Simulation summary

According to LAK on r2SCAN geometries, an O atom (bonded to 1 Ga and 2 Zn; 1.82 Å from the defect) at interstitial H (charge -1; as a hydroxyl; nearest metals Ga at 2.3 Å, Ga at 2.3 Å, Zn at 2.4 Å, Zn at 2.5 Å and In at 3.2 Å) in a-InGaZnO₄ obtained at a quenching rate of 270 K ps⁻¹ (remark: such values missed their lab check; a learned potential made the glass; metals trap two of the electrons, and in HSE06 such forms are almost never as stable as charge +1; includes a lasting rearrangement of the glass) has a ¹⁷O quadrupolar coupling constant C_Q of 4.73 MHz.